- SrRh2SiGe [P4/nmm]: MS1 (remark: doubtful: it includes the strain energy of another functional's geometry) energy relative to the Cm structure 88.26 meV/atom
- K2TaNbO6 [P4/mmm]: MACE-MPA-0 (machine-learned potential) energy relative to the Cm structure 4.25 meV/atom